Computed values

A gain peak (mostly the antisymmetric deformation of CH3 bonded to Si; the higher in wavenumber of 2 such) in the infrared difference spectrum (after less before, reacting groups only, field normal to the surface, 20 cm-1 line width) of the step O-H* + SiMe3(NMe2) → O-SiMe3* + HNMe2 on hydroxyl-terminated bixbyite Y2O3(111) with 3.1 bridging OH groups per square nanometer (simulation cell of 1.9 nm²) was studied in r2SCAN+rVV10 (remark: not checked against measurements; the product may have lower forms), where its ΔIIR gained per cell (equal-height single line) equals 3.0 km/mol.
Within rev-vdW-DF2, the H-elimination step cyclo[CCCH2CH2CHCHCH2CH2]* → cyclo[CCCH2CH2CCHCH2CH2]* + H* on an Ir(100) slab (remark: this method missed its lab check) is found to have a forward activation barrier from the adsorbed reactant of 0.19 eV.
Within rev-vdW-DF2, SiH3SiH2 on Si-precovered (11.8 nm⁻²), Si-terminated TaSi2(10-12) (A = 1.53 nm²) (remark: this method missed its lab check on clean surfaces) is found to have an E_form using SiH4 gas and H2 gas as references of -0.96 eV.
A complex of an O vacancy and Y substituting for Hf in monoclinic HfO2 (O site with 3 Hf ligands, mean bond length 2.08 Å, net spin moment 0 μB when the charge is -1 and 1 μB when it is -2) was studied in DD-r2SCAN (remark: the pair isn't bound at some charges; from an extrapolated curve; such values missed their lab check), where its E(q = -2, Req of q = -1) − E(q = -2, Req of q = -2) equals 0.78 eV and its Huang-Rhys parameter for charge state -2, from the relaxed geometry of charge state -1 equals 19.